Calculations on rock-salt mercuric sulfide (Fm3̄m) with PET-OMAD-S (machine-learned potential) (remark: doubtful: it includes the strain energy of another functional's geometry) yield a relative total energy (P3221 phase taken as zero) of 113.7 meV per atom.